Computed values

Formula	Space group	System	Functional	Remark	Result
arsenopyrite-type RuSbTe	P21/c	at 300 K	r2SCAN	-	a-axis phonon thermal conductivity κph 18 W/(m·K); κph ∥ b 18 W/(m·K); κ_lat (c axis) 18 W/(m·K)
SrS3	Aea2	-	r2SCAN + SOC	-	intrinsic electrical conductivity divided by the relaxation time at 900 K 0.0026 ×10¹⁸ per Ω m s
La2Cu2O5	P4_2/m	-	r2SCAN	-	enthalpy of formation -2.38 eV/atom
MoAl3	C2/m	-	r2SCAN + SOC	The undoped crystal's own electrons and holes change the coefficient by 10 μV/K or more up to 10²⁰ per cm³ at 300 K, up to 10²¹ at 600 K and up to 10²¹ at 900 K, and the second set's often at heavier doping and lower temperature too. Those values, of which some even have their sign reversed, hang on the overlap, and on giving electrons and holes the same relaxation time. HSE06 gives these bands a gap of 0.09 eV	intrinsic thermopower at room temperature -17 uV/K; intrinsic thermopower at 600 K -47 uV/K; intrinsic thermopower at 900 K -81 uV/K
LiMnVO4	Cmcm	-	r2SCAN+U	-	heat capacity per unit mass at constant volume and 298 K 0.737 J g⁻¹ K⁻¹
SrMg2Ga2N4	Cm	-	r2SCAN	-	one-dimensional rms displacement of Sr atoms at 0 K 0.042 Å; one-dimensional rms displacement of Mg atoms at 0 K 0.049 Å; one-dimensional rms displacement of Ga atoms at 0 K 0.036 Å; one-dimensional rms displacement of N atoms at 0 K 0.054 Å
ZrTe3	P21/m	at 600 K	r2SCAN+rVV10	-	frequency ω at which the normalized cumulative κL reaches 50% 43 cm-1; frequency ω at which the normalized cumulative κL reaches 90% 88 cm-1
RuB	Immm	-	r2SCAN	without LO-TO splitting	maximum zone-center phonon frequency (no LO-TO splitting) 797 cm-1
SrCa2WO6	R3	-	r2SCAN	-	heat capacity per unit mass at constant volume and 298 K 0.441 J g⁻¹ K⁻¹
Ta4NbRh	Cmmm	-	PBEsol + SOC	-	energy below which phonons contribute half of the electrical resistivity at 77 K 17 meV
Y2SiO4(CO3)	P-1	-	r2SCAN	-	highest lattice vibrational frequency 1547 cm-1; highest LO phonon frequency at Γ 1547 cm-1; centroid of the phonon DOS 502 cm-1; equivalent Debye temperature for the first phonon frequency moment 963 K; width of the largest phonon bandgap 290 cm-1; ZPE 93.3 meV atom⁻¹
Sr2CaTe3	P-3m1	-	r2SCAN+rVV10	-	heat capacity per unit mass at constant volume and 298 K 0.244 J g⁻¹ K⁻¹